DFT results

Calculations on potassium osmium indium hydride (KOsInH6) in F-43m with DFT (r2SCAN) yield a density of 6.35 g/cm³ and an energy above competing phases of 136 meV/atom.

With DFT-PBEsol, we obtain for Sc2IrPd in Fm-3m a density of 9.62 g/cm³ and a states at Fermi level of 0.49 per eV per atom.

With DFT (r2SCAN), we obtain for ordered LiCd0.75Zn0.25P in P-43m a density of 4.27 g/cm³, an energy above competing phases of 7 meV/atom and a cohesive energy of 2.63 eV/atom.

Calculations on barium manganese germanide (BaMnGe) in P4/nmm with DFT (r2SCAN) yield a density of 5.45 g/cm³, an energy above competing phases of -52 meV/atom, a cohesive energy of 3.59 eV/atom and a states at Fermi level of 0.10 per eV per atom.

With DFT (r2SCAN), we obtain for Na5PbH in C2/m a density of 2.99 g/cm³ and a states at Fermi level of 0.10 per eV per atom.

In the lab, LiMg2Zn3 (MgNi2-type superstructure, P63/mmc) shows a density of 4.03 g/cm³. Calculations on LiMg2Zn3 in P63/mmc with DFT (r2SCAN) yield a density of 4.29 g/cm³, an energy above competing phases of 13 meV/atom, a cohesive energy of 1.73 eV/atom and a states at Fermi level of 0.31 per eV per atom.

With vdW-DF-cx, we obtain for YSeCl in Pmmn a density of 3.98 g/cm³.

Calculations on YSiH in Pnma with DFT (r2SCAN) yield a density of 4.37 g/cm³, an energy above competing phases of 26 meV/atom and a states at Fermi level of 0.15 per eV per atom.

Calculations on strontium lead oxide (Sr2PbO3) in Immm with r2SCAN+rVV10 yield a density of 6.96 g/cm³, an energy above competing phases of 38 meV/atom and a cohesive energy of 5.00 eV/atom.

Calculations on mercury gallium fluoride (HgGaF4) in P2/m with DFT (r2SCAN) yield a density of 5.91 g/cm³, an energy above competing phases of 30 meV/atom and a cohesive energy of 3.49 eV/atom.

With DFT (r2SCAN), we obtain for ReAl in P4/nmm a density of 12.58 g/cm³, an energy above competing phases of -27 meV/atom, a cohesive energy of 5.86 eV/atom and a states at Fermi level of 0.15 per eV per atom.

Calculations on Zn2(HCO2)3(OH) in P1 with DFT (r2SCAN) yield a density of 3.00 g/cm³ and a cohesive energy of 4.52 eV/atom.

Calculations on barium strontium bismuth nitride (Ba2SrBiN) in Amm2 with r2SCAN+rVV10 yield a density of 6.11 g/cm³, an energy above competing phases of 62 meV/atom and a cohesive energy of 3.78 eV/atom.

Calculations on IrPtBeB2 in P4/nmm with DFT (r2SCAN) yield a density of 13.44 g/cm³, an energy above competing phases of 134 meV/atom, a cohesive energy of 6.10 eV/atom and a states at Fermi level of 0.28 per eV per atom.

As measured, BaNb2O6 (phase not stated) has a density of 5.44 g/cm³. Calculations on barium niobium oxide (BaNb2O6) in P-3 with DFT (r2SCAN) yield a density of 4.94 g/cm³, an energy above competing phases of 11 meV/atom and a cohesive energy of 6.66 eV/atom.

Calculations on scandium zirconium carbide (ScZr2C3) in P-3m1 with DFT (r2SCAN) yield a density of 5.61 g/cm³, an energy above competing phases of 84 meV/atom, a cohesive energy of 7.16 eV/atom and a states at Fermi level of 0.34 per eV per atom.